Computed values

| Crystal | Space group | Case | Functional | Remark | Result |
|---|---|---|---|---|---|
| OSn₂Sr₆ | P-3m1 | - | vdW-DF-cx | doubtful: the average over energy may be far from the value at the Fermi level itself, and can even change the other way | electronic density of states near the Fermi level (within about 0.4 eV) 0.317 states/eV per atom |
| MnBiO4 | Cmmm | Mg substituting for Mn, 1 in 4 | hybrid DFT (HSE06) | - | electronic density of states near the Fermi level (within about 0.4 eV) 0.080 states/eV per atom; degree of spin polarisation around EF 14.59 %; total magnetic moment per cell 10.36 μB; maximum local spin moment 3.599 μB |